DFT results

compound  symmetry  functional  result
NaLiTaNbS₆  R3  PBE  calculated density 3.956 g/cm³; average nearest-neighbor distance 2.388 Å; lattice constant a 6.522 Å; lattice parameter c 16.96 Å; average distance from Li to its 6 nearest neighbors 2.647 Å; average distance from Na to its 6 nearest neighbors 2.835 Å
Cd₃TeSe₂  Cm  PBEsol  calculated density 5.713 g/cm³; average nearest-neighbor distance 2.664 Å; lattice constant a 22.84 Å; b lattice parameter 4.405 Å; lattice parameter c 7.195 Å; lattice angle β of the conventional cell 90.02 °
SrCH₂O₃Cl  C2/m  PBEsol  calculated density 2.963 g/cm³; average nearest-neighbor distance 1.430 Å; lattice constant a 10.16 Å; b lattice parameter 7.484 Å; lattice parameter c 7.229 Å; lattice angle β of the conventional cell 131.0 °
K2MgCrF6  I4/mmm  PBE  calculated density 3.088 g/cm³; average nearest-neighbor distance 2.157 Å; lattice constant a 5.680 Å; lattice parameter c 8.950 Å; average distance from Cr to its 4 nearest neighbors 1.986 Å; average distance from Mg to its 4 nearest neighbors 2.005 Å
Rb₂BiAsO₆  Fm3̄m  PBEsol  calculated density 6.742 g/cm³; average nearest-neighbor distance 2.112 Å; lattice constant a 8.157 Å; average distance from As to its 6 nearest neighbors 1.878 Å
Hf₂GeSiO₈  Imm2  PBEsol  calculated density 7.653 g/cm³; average nearest-neighbor distance 1.861 Å; lattice constant a 6.441 Å; b lattice parameter 6.511 Å; lattice parameter c 6.062 Å; average distance from Hf to its 6 nearest neighbors 2.062 Å
Cd2TeSe  P-4m2  PBE  calculated density 5.445 g/cm³; average nearest-neighbor distance 2.745 Å; average distance from Te to its 4 nearest neighbors 2.839 Å; average distance from Se to its 4 nearest neighbors 2.713 Å
AlGa₃N₂P₂  P3m1  PBEsol  calculated density 4.374 g/cm³; average nearest-neighbor distance 2.049 Å; lattice constant a 3.501 Å; lattice parameter c 11.66 Å; average nearest-neighbor distance for aluminum atoms 1.890 Å; average nearest-neighbor distance for gallium atoms 2.046 Å